Computed values

a 4H-SiC channel with a Ho₀.₇Si₀.₃O₁.₄₁N₀.₁₆ dielectric was studied in dielectric-dependent PBE0 (remark: a learned potential made the glass; 4f levels left out), where its computed insulator band gap equals 5.59 eV. Within r2SCAN+rVV10, Cmcm BaPdS2(110) on C2/m Ga2O3(100) is found to have a work of separation of 0.551 J m-2, a shortest nearest-neighbor distance across the interface of 2.96 Å and an interfacial dipole shift of -0.588 eV. Within r²SCAN, SrAuGa [Imm2] is found to have a density of 8.21 g cm⁻³, a signed distance to the hull of all other phases (positive above) of -19 meV per atom, an energy of cohesion of 3.41 eV atom⁻¹ and a density of states at the Fermi level of 0.49 per eV per atom. Within r2SCAN+rVV10, MoSe2 on In2Se3-up is found to have an interlayer binding energy of 15.4 meV/Å^2, an interface spacing of 3.46 Å and a dipole-induced potential step at the interface of -0.175 eV.